When the reaction [C2H3O2]* + MoF6 → F* + [C2H3O2]MoF5 at a full inhibitor layer of acetic acid (bound by AcOH + OH* → C2H3O2* + H2O; 3.4 per nm²) on amorphous SiO$_2$ with 4.1 OH/nm² (supercell area 1.45 nm², p$_{gas}$ = 10 Pa) is calculated with transition-state theory on rev-vdW-DF2//r²SCAN+rVV10 (remark: not checked against measurements; an unconfirmed saddle; one patch of a glass that a learned potential made; the separated products may be too high; the slab has a lower form; with estimated vibrations), the log10 of the net rate per site in s⁻¹, ignoring competing reactions (250 °C) is -12.5, the log10 of the net rate per site in s⁻¹, ignoring competing reactions (400 °C) is -10.0 and the log10 of the net rate per site in s⁻¹, ignoring competing reactions (550 °C) is -8.4. When the reaction MoCl5 → MoCl4* + Cl* at a full inhibitor layer of bis(dimethylamino)dimethylsilane (bound by SiMe2(NMe2)2 → SiC6H17N2* + ½ H2; 1.9 per nm²), less one molecule per cell, on clean Ru(0001) surface (supercell area 1.57 nm², p$_{gas}$ = 10 Pa) is calculated with transition-state theory on r²SCAN+rVV10 (remark: not checked against measurements; the product can fall back, so it assumes a further step that takes 1 s; with estimated vibrations), the log10 of the net rate per site in s⁻¹, ignoring competing reactions (250 °C) is 2.4, the log10 of the net rate per site in s⁻¹, ignoring competing reactions (400 °C) is 2.0 and the log10 of the net rate per site in s⁻¹, ignoring competing reactions (550 °C) is 1.8. When the reaction Mo(CO)6 → Mo(CO)5* + CO at a full inhibitor layer of trichloro(propyl)silane (bound by Si(nPr)Cl3 + H* → SiC3H7Cl2* + HCl; 2.6 per nm²), less one molecule per cell, on a-Si$_3$N$_4$ slab terminated by NH$_2$ (4.3 nm⁻²) and NH (4.3 nm⁻²) (supercell area 1.16 nm², p$_{gas}$ = 10 Pa) is calculated with transition-state theory on ωB97M-V//r²SCAN+rVV10 (remark: not checked against measurements; its edge-sharing tetrahedra may be unusually reactive; one patch of a glass that a learned potential made; the slab has a lower form; with estimated vibrations), the log10 of the net rate per site in s⁻¹, ignoring competing reactions (150 °C) is -14.9, the log10 of the net rate per site in s⁻¹, ignoring competing reactions (250 °C) is -12.1 and the log10 of the net rate per site in s⁻¹, ignoring competing reactions (350 °C) is -10.2.